DFT results

Crystal; Case; Theory; Remark; Result
Tl-doped Si3Ge (P-4m2, 1.5×10²¹ cm⁻³, 12.5% of Ge sites substituted); ordered alloy, neutral dopants in a periodic supercell, undoped r2SCAN lattice parameters; r2SCAN; not checked against measurements; "mean lattice strain Δa/a on cell relaxation 0.527 %; fractional change in the c lattice constant if the supercell were relaxed 0.657 %; lattice strain perpendicular to the c axis upon cell relaxation 0.462 %; dopant-induced linear strain normalized to dopant density 3.50 Å³; computed bandgap shift caused solely by the dopants' lattice strain 0.025 eV"
InP (F-43m) with Al replacing 1.56% of the In atoms (3.1×10²⁰ cm⁻³); ordered array of charge-neutral dopants, undoped lattice constants from r2SCAN+rVV10; r2SCAN; not checked against measurements; "mean lattice strain Δa/a on cell relaxation -0.120 %; dopant-induced linear strain normalized to dopant density -3.91 Å³; computed bandgap shift caused solely by the dopants' lattice strain 0.021 eV"